First-principles data

crystal & space group & system & experiment & theory & result \\
\hline
Sc$_3$PO$_3$ & P6$_3$/mmc & - & - & DFT (r2SCAN) & formation energy -3.1 eV per atom \\
Y$_3$Ru$_2$Te$_2$ & R-3m & - & - & DFT (r2SCAN) & root-mean-square Fermi velocity 3.59 10⁵ m/s; ratio of the middle to the lowest plasma frequency 1.5 \\
Mg$_3$Ga$_2$N$_4$ & P-3m1 & - & - & hybrid DFT (HSE06) & calculated least direct gap 2.06 eV \\
NiAs-type MoN & P6$_3$/mmc & - & MoN (phase not stated): formation enthalpy = -70 kJ/mol, or -0.363 eV/atom & DFT (r2SCAN) & formation energy -0.5 eV per atom \\
CsLaNb2O7 & P4/mmm & - & - & DFT (r2SCAN) & electron effective mass 0.57 electron masses \\
Mg$_3$TiN$_3$F & R3m & temperature: 300 & - & Boltzmann equation in PET-MAD, on a structure that the potential relaxed and DFT didn't & mean lattice thermal conductivity at 300 K by the Boltzmann equation in a learned potential 6.31 W/(m K); lattice thermal conductivity in its best direction at 300 K by the Boltzmann equation in a learned potential 6.80 W/(m K); lattice thermal conductivity in its worst direction at 300 K by the Boltzmann equation in a learned potential 6.06 W/(m K); ratio of the best direction's lattice thermal conductivity to the worst's at 300 K by the Boltzmann equation in a learned potential 1.12; mean lattice thermal conductivity with one isotope of each element at 300 K by the Boltzmann equation in a learned potential 6.40 W/(m K); mean width of the phonons, as a share of their frequency, at 300 K by the Boltzmann equation in a learned potential 3.7 % \\
KInO2 & Fd-3m & - & - & DFT (r2SCAN) & magnetic moment 0.0 μB per atom \\
Zr$_3$Ga$_2$ & P4/mbm & - & - & DFT (r2SCAN) & formation energy -0.6 eV per atom \\
Cs$_2$Ti$_5$O$_{11}$ & C2/m & - & - & hybrid DFT (HSE06) & calculated least direct gap 4.48 eV \\
TaOsGe & Pnma & - & - & DFT (r2SCAN) & density 15.85 g/cm³; cohesive energy 6.89 eV/atom; states at Fermi level 0.58 per eV per atom \\
Ba2N2Cl & C2/c & - & - & r2SCAN+rVV10 & ratio of the highest to the middle plasma frequency 2.8 \\
LiAsSe$_2$ & Cc & - & - & G0W0@r2SCAN (with r2SCAN's spin-orbit coupling added) & calculated least direct gap by G0W0 with spin-orbit coupling 1.32 eV; calculated excess of the least direct gap over the band gap by G0W0 with spin-orbit coupling 0.06 eV \\
InNbWO$_6$ & Imma & - & - & hybrid DFT (HSE06) & calculated least direct gap 3.31 eV \\
YCd$_2$Sn & P4/mmm & - & - & DFT (r2SCAN) & volume 24 Å³ per atom \\
Y$_2$Mo$_3$Sn$_4$ & Immm & - & - & DFT (r2SCAN) & calculated band gap 0.0 eV \\
LaI & R-3m & - & - & phonons alone in r2SCAN, at 300 K & mean free path of electrons at 300 K in r2SCAN 7.4 nm \\